Q: What does HSE06-D3(BJ)//r2SCAN+rVV10 give for the reaction O-H* + HfCp(NMe2)3 → O-Hf(C5H5)(NMe2)2* + HNMe2 (HfCp(NMe2)3 = (cyclopentadienyl)tris(dimethylamido)hafnium) on hydroxylated ZrO<sub>2</sub>(-111) in the monoclinic phase, with 4.5 bridging OH/nm² (1.33 nm² cell) (remark: r2SCAN+rVV10 missed its lab check on barriers)?
A: The transition-state energy (relative to the separated reactants) is -1.52 eV.

Q: What does HSE06-D3(BJ)//r2SCAN+rVV10 give for the reaction [C5H12O2Si]H* + RuO4 → [C5H12O2Si]ORuO2(OH)* at a full inhibitor layer of trimethoxy(propyl)silane (bound by Si(nPr)(OMe)3 + H* → SiC5H13O2* + CH4O; 2.8 per nm²), less one molecule per cell, on a-SiO<sub>2</sub> with a surface OH coverage of 4.1 per nm² (1.45 nm² cell) (remark: not checked against measurements; its electronic state is in doubt; one patch of a glass that a learned potential made; the slab has a lower form)?
A: The transition-state energy (relative to the separated reactants) is 0.28 eV and the activation barrier (from the adsorbed state) is 0.97 eV.

Q: What does rev-vdW-DF2//r2SCAN+rVV10 give for the reaction nPrCOOH → C4H7O* + O* + H* (in which further bonds part too; nPrCOOH = butanoic acid) on clean (110) facet of W (1.13 nm² cell) (remark: r2SCAN+rVV10 missed its lab check on barriers)?
A: The transition-state energy (relative to the separated reactants) is -1.33 eV.

Q: What does r2SCAN+rVV10 give for the reaction [C6H5N]H* + MoO2Cl2 → [C6H5N]MoOCl2(OH)* at a full inhibitor layer of aniline (bound by aniline + OH* → C6H6N* + H2O; 3.9 per nm²) on a-Ta<sub>2</sub>O<sub>5</sub> with a surface OH coverage of 4.7 per nm² (1.27 nm² cell) (remark: not checked against measurements; one patch of a glass that a learned potential made; the slab has a lower form)?
A: The transition-state energy (relative to the separated reactants) is 0.77 eV, the activation barrier (from the adsorbed state) is 1.31 eV and the reaction energy (from the separated reactants to the adsorbed products) is 0.35 eV.